DFT results

1. vacuum-separated HfO<sub>2</sub> (101) slab containing 8 cation planes and constructed from the non-centrosymmetric orthorhombic structure (space group Pca2_1), polar axis c, with 1 H2O taken up on each face per 36 Å² cell: one-shot HSE06 on r²SCAN+rVV10 orbitals and geometries (remark: not checked against measurements; it may have no barrier to the lower form; sensitive to the arrangement of H; only metastable; the k-mesh can miss a band edge) E<sub>vac</sub> − E<sub>CBM</sub>(bulk) at the positive polar face 0.48 eV, E<sub>ea</sub> relative to the bulk conduction-band edge (negatively polarised face) 2.74 eV
2. SiOCH model surface of methylated a-SiO<sub>2</sub> (2.8 Si-CH<sub>3</sub>/nm², 1.4 OH/nm²), reaction O-H* + Ru(chd)(CO)3 → O-Ru(CO)3(chd·H)* (Ru(chd)(CO)3 = tricarbonyl(1,3-cyclohexadiene)ruthenium), 1.45 nm² cell: rev-vdW-DF2//r²SCAN+rVV10 (remark: not checked against measurements; one patch of a glass that a learned potential made; the slab may have a lower form) reaction energy from the separated reactants to the adsorbed products -0.31 eV